| Formula | Space group | System | Functional | Remark | Result |
|---|---|---|---|---|---|
| monoclinic HfO2 | No. 14 | H-W pair (H_i–W_Hf), charge 0, spin 1/2, about C1 symmetry, nucleus: O with 1 W at 2.01 Å, 2 Hf at 2.05 to 2.14 Å and 1 H at 2.18 Å, 2.01 Å from the atom with the most spin | r2SCAN on HSE06 geometries | - | e²qQ/h for ¹⁷O -2.76 MHz; site spin magnetisation (Voronoi-cell integration) 0.053 electrons |
| alpha-Al2O3 | R-3c | N on O's site next to Zr on Al's site, charge -1, spin 1/2, about C1 symmetry, nucleus: O with 3 Al at 1.81 to 2.04 Å and 1 Zr at 2.22 Å, 2.22 Å from the atom with the most spin | r2SCAN on HSE06 geometries | the sign means little, as η is near 1 | e²qQ/h for ¹⁷O 2.42 MHz |